{"compound": "α-cristobalite SiO2(101) with 4.9 single silanols per nm²", "system": "reaction O-H* + HfCp2Cl2 → O-Hf(C5H5)2Cl* + HCl (first ligand exchange), 1.63 nm² cell", "method": "rev-vdW-DF2//r²SCAN+rVV10", "remark": "r2SCAN+rVV10 missed its lab check on barriers", "activation barrier (from the adsorbed state) [eV]": 0.54, "transition-state energy (relative to the separated reactants) [eV]": -0.25, "reverse barrier (from the adsorbed products) [eV]": 0.40, "overall barrier (largest rise from any state to a later one, desorption included) [eV]": 0.63}
{"compound": "bare Si(100) slab with p(2×2) buckled dimer rows", "system": "etch step (*Si)2(*SiBr)SiBr → (*Si)2SiBr2 + *Si (Br moving from its neighbour; once the site has reacted with 1 Br2), lateral cell area of 1.18 nm²", "method": "RPBE//r²SCAN+rVV10", "remark": "r2SCAN+rVV10 missed its lab check on barriers", "activation barrier [eV]": 1.74}
{"compound": "hydrogenated amorphous silicon (a-Si:H) containing 10% hydrogen (H₁₂Si₁₀₈ supercell)", "system": "reaction Si-Si + NH3 → Si-NH2 + H-Si of one molecule with one Si-Si bond, scission of a representative 2.33 Å Si–Si bond, attacked end attached to 4 Si, leaving end to 4 Si at 98°, 99° and 102° relative to the scissile bond", "method": "PBE0-D3(BJ) on r²SCAN+rVV10 geometries", "remark": "barely checked against measurements; a learned potential made the glass; other bonds change too; probably about 0.2 eV too low, to judge by coupled cluster on molecules", "activation barrier (from the molecule's lowest state beside the bond) [eV]": 4.85}
{"compound": "β-Si₃N₄(0001) with mixed OH/NH termination (6.0 and 6.0 groups per nm², respectively)", "system": "reaction AcOH → OAc* + H* (by O-H scission, opening one of the surface's Si-N bonds; AcOH = acetic acid), lateral cell area: 1.50 nm²", "method": "rev-vdW-DF2//r²SCAN+rVV10", "remark": "r2SCAN+rVV10 missed its lab check on barriers; a higher saddle may lie on the way; a lower path may exist; the slab has a lower form", "activation barrier (from the adsorbed state) [eV]": 1.77, "transition-state energy (relative to the separated reactants) [eV]": 1.04}
{"compound": "amorphous HfO₂ film surface with an areal OH density of 6.7/nm²", "system": "reaction Hf(NEtMe)4 → HfC12H32N4(H)* (in which the surface's O-H bond parts, with what it took from the surface in brackets; Hf(NEtMe)4 = tetrakis(ethylmethylamido)hafnium) at a full inhibitor layer of aniline (bound by aniline + OH* → C6H6N* + H2O; 4.2 per nm²), lateral cell area: 1.19 nm²", "method": "rev-vdW-DF2//r²SCAN+rVV10", "remark": "not checked against measurements; a surface atom is drawn up, over an unknown barrier; an unconfirmed saddle; crowded by its periodic images; one patch of a glass that a learned potential made", "activation barrier (from the adsorbed state) [eV]": 2.04}
{"compound": "bare Si0.5Ge0.5(100), with buckled dimers (p(2×2))", "system": "etch step (*Ge)2(*SiBr)GeBr → (*Ge)2GeBr2 + *Si (Br moving from its neighbour; once the site has reacted with 1 Br2), 1.22 nm² cell", "method": "r²SCAN+rVV10", "remark": "this method missed its lab check on barriers; a higher saddle may lie on the way; one random arrangement of the alloy; other bonds change too; the saddle covers only a later part of the step", "activation barrier [eV]": 0.51}
{"compound": "F-terminated α-Al₂O₃(0001) (15.3 F/nm²)", "system": "ligand transfer F* + Ga(CH3)3 → CH3* + GaF(CH3)2, which hands CH3 to a top Al atom (originally bonded to 3 O and 3 F), lateral cell area of 1.37 nm²", "method": "rev-vdW-DF2//r²SCAN+rVV10", "remark": "r2SCAN+rVV10 missed its lab check on barriers", "activation barrier (from the adsorbed state) [eV]": 1.60, "transition-state energy (relative to the separated reactants) [eV]": 1.27}
{"compound": "AlN(10-10) surface with one terminal Al-F bond per top-layer Al and one terminal N-H bond per top-layer N", "system": "etch step *AlF + HF(g) → *AlF-F + H (on 1 N) (HF splitting its H-F bond), periodic slab with a lateral area of 0.93 nm²", "method": "RPBE//r²SCAN+rVV10", "remark": "not checked against measurements; a higher saddle may lie on the way; the saddle covers only a later part of the step", "activation barrier (from the adsorbed state) [eV]": 1.96, "transition-state energy (relative to the separated reactants) [eV]": 1.81}
{"compound": "dimerized Ge(100)-(2×1) with one terminal Ge-H bond per dimer atom", "system": "etch step (*Ge)GeF3 + HF(g) + HF(g) → *GeH + GeF4(g) + HF(g) (HF breaking the last Ge-Ge back bond, with a second HF as the proton's relay; once the site has reacted with 2 HF), periodic slab with a lateral area of 1.28 nm²", "method": "rev-vdW-DF2//r²SCAN+rVV10", "remark": "r2SCAN+rVV10 missed its lab check on barriers; a barrierless path may exist; other bonds change too; the products lie above the transition state; the saddle covers only part of the step", "activation barrier (from the adsorbed state) [eV]": 1.53, "transition-state energy (relative to the separated reactants) [eV]": 0.77}
{"compound": "(2×1) oxygen-covered W(110) surface (½ ML in threefold sites)", "system": "reaction Hf(NEtMe)4 → C12H31HfN4* + H* (by C-H scission, on the surface's metal atoms; Hf(NEtMe)4 = tetrakis(ethylmethylamido)hafnium), lateral cell area: 1.13 nm²", "method": "optB88-vdW//r²SCAN+rVV10", "remark": "r2SCAN+rVV10 missed its lab check on barriers; crowded by its periodic images", "activation barrier (from the adsorbed state) [eV]": 0.42, "transition-state energy (relative to the separated reactants) [eV]": -2.06}
{"compound": "bare TiN(100) slab", "system": "reaction [C2H3O2]* + Ru(chd)(CO)3 → [C2H3O2]Ru(chd)(CO)2* + CO (Ru(chd)(CO)3 = tricarbonyl(1,3-cyclohexadiene)ruthenium) at a full inhibitor layer of acetic acid (bound by AcOH → C2H3O2* + ½ H2; 5.6 per nm²), lateral cell area: 1.78 nm²", "method": "optB88-vdW//r²SCAN+rVV10", "remark": "not checked against measurements; from a constrained structure, not a true saddle; its electronic state is in doubt", "activation barrier (from the adsorbed state) [eV]": 4.12}